Simulation summary

We ran hybrid DFT (HSE06) on a zirconium atom occupying an aluminum lattice site in YAl3N4 (Cm, monoclinic) (ordered-alloy cell, site 2a, N coordination number 4, mean interatomic distance to these N atoms 1.95 Å) and found that its Zr–N nearest-neighbour bond length for charge +1 is 2.01 Å, its displacement of Zr from the lattice site in charge state +1 is 0.18 Å, its Zr–N nearest-neighbour bond length for charge 0 is 2.08 Å and its displacement of Zr from the lattice site in charge state 0 is 0.21 Å. We ran hybrid DFT (HSE06) on a zirconium atom occupying an aluminum lattice site in ordered Sc0.125Al0.875N (Cm, monoclinic) (ordered-alloy cell, site 2a, N coordination number 4, mean interatomic distance to these N atoms 1.91 Å) and found that its Zr–N nearest-neighbour bond length for charge +1 is 2.01 Å, its displacement of Zr from the lattice site in charge state +1 is 0.10 Å, its Zr–N nearest-neighbour bond length for charge 0 is 2.05 Å, its displacement of Zr from the lattice site in charge state 0 is 0.15 Å, its Zr–N nearest-neighbour bond length for charge -1 is 2.06 Å and its displacement of Zr from the lattice site in charge state -1 is 0.20 Å.